compound & case & theory & remark & E$_{B}$(Ga 2p3/2) (adsorbate-free surface E$_{vac}$ = 0, calibrated to one experimental line) [eV] \\
\hline
bare, unpassivated (10$\bar{1}$0) GaN & surface Ga atom (bonded to 3 N, and to Cl of the adsorbate; 0.1 Å below the adsorbate-free surface's top heavy atom; Ga-N 1.89 to 1.99 Å, Ga-adsorbate Cl 2.25 Å; one of 2 alike) beside intact adsorbed TaCl5, θ = 1.01 nm⁻² & PBEsol ΔSCF on r2SCAN+rVV10 geometries & its lab check passed, but had no case like this; partly dissociated, with a bond stretched by over 18%; its calibration, in a metal, may not carry over & 1122.36 \\
hydroxyl-covered β-Ga$_{2}$O$_{3}$(010) slab with 5.8 terminal and 5.8 bridging OH per nm² of surface & surface Ga atom (bonded to 5 O, and to O of the adsorbate; 1.8 Å below the adsorbate-free surface's top heavy atom) beside the adsorbed product of the step O-GaMe2* + H2O → O-GaMe(OH)* + CH4 (earlier: GaMe3 binds at O-H and loses Me as CH4), θ = 0.73 nm⁻² & HSE06 ΔSCF on r2SCAN+rVV10 geometries & its lab check passed, but had no case like this; its calibration, in a metal, may not carry over; the product may have lower forms & 1122.46 \\